First-principles data

compound; symmetry; system; method; formation energy with the Fermi level at midgap [eV]
Al7BN8; Cm; nitrogen-site vacancy (VN), under growth conditions most conducive to the defect, on the 2a site at (0.42, 0, 0.67); r²SCAN with HSE06 band edges; 1.08